Simulation summary

Eu2HgIn (space group Fm-3m)
functional: DFT (PBEsol)
Fermi-surface average of v_F: 2.600 10⁵ m/s
maximum local spin moment: 6.755 μB

InGaTe3 (space group P63/mmc)
functional: PET-MAD-S 1.6+D3(BJ) (machine-learned potential)
remark: without LO-TO splitting
ω_max(Γ): 219 cm⁻¹

Mg5ZnO6 (space group Cmmm), at 12 GPa
functional: HSE06@PBE
calculated band gap E_g: 5.21 eV

LiPt7 (space group Fm-3m), ε_[110] = +1.6%, uniaxial
functional: r2SCAN meta-GGA
theoretical density: 19.12 g cm⁻³
average nearest-neighbor distance: 2.750 angstrom
shortest Li–neighbor distance in the first coordination shell: 2.750 angstrom
maximum first-shell bond length around lithium: 2.802 angstrom
average transverse strain: -0.546 %